DFT results

trigonal In2Ga2SSe3 (#156) ((0001)-plane biaxial strain: +2.4%) was studied in HSE06@PBE, where its theoretical band gap E_g equals 0.63 eV. Within PBEsol, Fe3PtNi8 (Pmmm) (+3% biaxial strain in the (100) plane) is found to have a maximum first-shell bond length around nickel of 2.647 angstrom and a relative change in the (100) interplanar spacing of -3.620 %. rhombohedral TiW4 (#166) was studied in PET-OMat-S (machine-learned potential) (remark: without LO-TO splitting), where its highest Γ-point phonon frequency equals 277 cm^-1. tetragonal SrCaTi2O6 (#121) ((001)-plane biaxial strain: -1.2%) was studied in r²SCAN (remark: doubtful), where its electron band mass equals 0.87 m_e. tetragonal Ga4PAsSb2 (#82) was studied in PBEsol+D3(BJ) (remark: doubtful: it includes the strain energy of another functional's geometry), where its formation energy equals -0.17 eV/atom. Within PET-OMat-S (machine-learned potential), cubic Hf3P4 (#220) is found to have a bulk modulus B_0 of 131 GPa. L12 TaCo3 (at 1.5 GPa) was studied in PBE, where its density of states within about 0.2 eV of the Fermi energy equals 0.982 states/eV per atom and its mean carrier speed at the Fermi energy equals 2.469 10⁵ m/s. Within PBEsol, Pb2HfSnO6 (P4/mmm) is found to have a theoretical band gap E_g of 2.40 eV. hexagonal TaPbSe2 (#187) (at 3 GPa) was studied in revPBE, where its density of states within about 0.2 eV of the Fermi energy equals 0.424 states/eV per atom and its mean carrier speed at the Fermi energy equals 5.009 10⁵ m/s. monoclinic K4CuAgP2 (#12) ((100)-plane biaxial strain: +1.5%) was studied in PBE, where its theoretical band gap E_g equals 1.21 eV. tetragonal CeRuSi (#129) was studied in PBEsol, where its formation energy equals -0.73 eV/atom. Within r2SCAN0, orthorhombic Ga4P2AsSb (#25) ((100)-plane biaxial strain: -1%) is found to have a theoretical band gap E_g of 2.13 eV.